Calculated properties

* CsBeAuS2 (space group Cmme): r2SCAN+rVV10 principal EFG component V_zz at the Au site -43.6 ×10²¹ V/m², EFG asymmetry (Au) 0.92, magnitude of e²qQ/h at the Au site 577 MHz, highest-frequency Au NQR line 326 MHz
* K2Ir(NH3)Cl5 (space group Pnma): DFT (r2SCAN) principal EFG component V_zz at the Ir site -12.8 ×10²¹ V/m², EFG asymmetry (Ir) 0.09
* Ti2Ir2Au (space group P4/mbm): DFT (r2SCAN) principal EFG component V_zz at the Ir site -3.19 ×10²¹ V/m², EFG asymmetry (Ir) 0.56